Simulation summary

MgPtAgGa (F$\bar{4}$3m), at a pressure of 8 GPa
functional: GGA-PBEsol
lattice parameter a: 6.217 Å
D$_{calc}$: 10.97 g/cc
average nearest-neighbor distance: 2.692 Å
minimum first-shell distance around Pt: 2.692 Å
longest center-to-vertex distance in the Pt coordination polyhedron: 2.692 Å
relative volume change: -5.367 %

Ba2SnTiO6 (P4/mmm)
functional: GGA-PBE
lattice parameter a: 5.803 Å
unit cell dimension c: 4.126 Å
D$_{calc}$: 6.421 g/cc
average nearest-neighbor distance: 2.197 Å
minimum first-shell distance around Ti: 1.995 Å
longest center-to-vertex distance in the Ti coordination polyhedron: 2.063 Å